Simulation summary

## 4H-CSi, defect pair of Al on the Si site and B on the C site (Al_Si–B_C), 4H polytype, charge +1, spin 1/2, on the hexagonal site of Si and the quasi-cubic site of C, about Cs symmetry, nucleus: Si with 3 C at 1.86 to 1.90 Å and 1 B at 1.96 Å, 1.96 Å from the atom with the most spin, mean of 2 alike
DD-PBE0 on HSE06 geometries results
remark: this charge is never the stable one; probably depends on the cell's size; the isotropic part lacks core polarization
Fermi-contact hyperfine coupling a for silicon-29: 8.93 MHz
anisotropic ²⁹Si hyperfine constant b (A∥ = a + 2b): -6.77 MHz

## Si, defect pair of a substitutional Bi impurity and a substitutional Se impurity (Bi_Si–Se_Si), charge 0, spin 1/2, about C3v symmetry, nucleus: Si with 4 Si at 2.35 to 2.36 Å, 3.85 Å from the atom with the most spin, mean of 3 alike
PBEsol on HSE06 geometries results
remark: probably depends on the cell's size; the isotropic part lacks core polarization
Fermi-contact hyperfine coupling a for silicon-29: -9.75 MHz
anisotropic ²⁹Si hyperfine constant b (A∥ = a + 2b): -0.61 MHz